DFT results

PBEsol on HSE06 geometries predicts that a copper-on-gallium substitution (Cu$_\text{Ga}$) in monoclinic gallium sesquioxide (charge +1, spin 3/2, on the Ga site with 6 O at a mean 2.00 Å, about Cs symmetry, nucleus: O with 3 Ga at 1.89 to 2.04 Å, 3.24 Å from the atom with the most spin) (remark: not a gapped ground state in this method) has an isotropic ¹⁷O hyperfine coupling a of -11.8 MHz, an axial ¹⁷O hyperfine coupling b (A∥ = a + 2b) of -16.1 MHz, a quadrupole coupling eQVzz/h of ¹⁷O of -0.45 MHz and a net spin on the atom (in its Voronoi cell) of 0.301 electrons.